V₂Mn₃Al (Cmmm) was studied in r²SCAN, where its total magnetic moment per atom equals 0.67 μB per atom.
Within r²SCAN, SrBi₂O₆ (P-31m) is found to have a κ_lat along the a axis at 300 K from the phonon Boltzmann equation in r2SCAN of 6.83 W m⁻¹ K⁻¹, a κL along b at 300 K (r2SCAN, phonon BTE) of 6.83 W m⁻¹ K⁻¹, a κL along c at 300 K (r2SCAN-BTE) of 3.61 W m⁻¹ K⁻¹, a r2SCAN BTE mean free path Λ50 at 50% thermal conductivity accumulation at 300 K of 37.7 nm, a κL (avg., isotopically pure, 300 K, r2SCAN-BTE) of 5.76 W m⁻¹ K⁻¹ and a r2SCAN BTE 4ph share of heat-carrying phonon scattering at T = 300 K of 5.0 %.